Simulation summary

According to DFT (r2SCAN), Ni4WTa3 [P4/mmm, no. 123] has a formation energy of -0.2 eV/atom.
According to DFT-PBE, WNbC2 [Pnma, no. 62] has a formation energy of -0.1 eV/atom.
According to PBEsol+DMFT at 1200 K, FeZnK2O4 [I-4, no. 82] (double counting: following, kelvin: 1200) has a magnetic-ion share of the DMFT DOS at the gap edge where that share is smaller (0 if gapless or if a wide band sets the gap) of 42 %.
According to G₀W₀@r2SCAN (with r2SCAN's spin-orbit coupling added), Rb2TeSe4 [C2/m, no. 12] has a theoretical minimum direct band gap (G0W0+SOC) of 2.08 eV and a smallest vertical gap minus band gap by single-shot GW including spin-orbit effects of 0.13 eV.
At the DFT (r2SCAN) level, NaLa2BiO6 [P21/c] (remark: the crystal is unstable) shows an energy cost of O2 loss of 1.44 eV per molecule.
At the DFT-PBE level, BaB2O3F2 [P21, no. 4] shows a V/N of 11 Å3/atom.
According to a learned potential, on a structure that the potential relaxed and DFT didn't, Na3AlB2O6 [P1] has a MLIP-relaxed volume (no DFT relaxation) of 12.78 Å3/atom, a MLFF formation energy E_form of the MLFF-optimised structure without DFT re-optimisation of -2.620 eV/atom and a machine-learned force field energy above the hull of competing phases (MLFF-optimised geometry, not optimised by DFT) of 61 meV/atom.
At the PBEsol+DMFT at 600 K level, V2TiI6 [P-3m1, no. 164] (double counting: following, kelvin: 600) shows a share of the density of states projected onto magnetic ions at the poorer edge of that gap of 70 %.